Calculated properties

Ti5TaCo6, thin film exposing the (010) face, ~12 Å slab cut parallel to {110} of the cubic parent structure, with Ni occupying the outermost Co sites; BLYP (remark: doubtful); maximum site-projected spin moment: 0.068 μB
InAl3GaBP6 in Cm; HSEsol; computed Eg: 1.44 eV
NbVO5 in P21/m, (010) surface, 5.5 Å film; HISS; E_vac − E_CBM: 4.39 eV
Hf3ZrS8, sheet; DFT-r2SCAN; E_vac − E_CBM: 5.13 eV